DFT results

According to SG4, Ag_Cu^0 (site 1 of 6) in Ag5Cu6Al (Cm) (supercell of 36 atoms) (remark: doubtful) has a density of states within about 0.4 eV of the Fermi level of 0.279 states/eV per atom. At the MS1 level, Zr_Sc (12-fold site) in Y2Sc2O (P4/mmm) (on 1 of 12 sublattice sites) shows a density of states within about 0.4 eV of the Fermi level of 1.019 states/eV per atom. According to PBEsol, a neutral Zr-on-Hf antisite in HfZrMnFe (F-43m) (32-atom cell) has a density of states within about 0.4 eV of the Fermi level of 0.988 states/eV per atom, a spin polarisation near the Fermi level of -22.27 %, a net spin moment of the cell of 3.27 μB and a largest spin moment on one atom of 0.339 μB. According to vdW-DF-cx, ordered Y4Ge2.5Sn0.5 (I-4) has a density of states within about 0.4 eV of the Fermi level of 0.451 states/eV per atom. At the r2SCAN+rVV10 level, Cd substituting for Fe in MnZnFe4O8 (F-43m) (1 in 8) (remark: doubtful: the average over energy may be far from the value at the Fermi level itself, and can even change the other way) shows a density of states within about 0.4 eV of the Fermi level of 0.214 states/eV per atom and a spin polarisation near the Fermi level of 52.02 %. According to PBEsol, Ga3AlN3P (P3m1) has a density of states within about 0.4 eV of the Fermi level of 0.071 states/eV per atom. According to r2SCAN+D3(BJ)-ATM, Sn substituting for Al in ScCu4Al (F-43m) (1 in 4) has a density of states within about 0.4 eV of the Fermi level of 0.253 states/eV per atom. At the PBEsol level, Cd_Bi (5-fold site) in Ba2SrPd4Bi3 (C222) (on 1 of 9 sublattice sites) shows a density of states within about 0.4 eV of the Fermi level of 0.454 states/eV per atom. At the r2SCAN level, a neutral O vacancy (3-fold site) in BaNi2Sn2O7 (I4/mmm) (24-atom cell) (remark: not the ground state) shows a density of states within about 0.4 eV of the Fermi level of 0.057 states/eV per atom, a spin polarisation near the Fermi level of -48.06 %, a net spin moment of the cell of 7.911 μB and a largest spin moment on one atom of 1.682 μB. According to PBEsol, Ag_Zn in TiFe4Zn (F-43m) (on 1 of 4 sublattice sites) (remark: doubtful) has a density of states within about 0.4 eV of the Fermi level of 0.826 states/eV per atom, a spin polarisation near the Fermi level of -1.04 %, a net spin moment of the cell of 22.68 μB and a largest spin moment on one atom of 1.654 μB. At the PBEsol level, Sr3Pt (P6_322) (remark: doubtful: the average over energy may be far from the value at the Fermi level itself, and can even change the other way) shows a density of states within about 0.4 eV of the Fermi level of 0.613 states/eV per atom. At the TM level, Co11Pd3 (P3m1) shows a density of states within about 0.4 eV of the Fermi level of 0.854 states/eV per atom, a spin polarisation near the Fermi level of -61.07 % and a largest spin moment on one atom of 1.790 μB.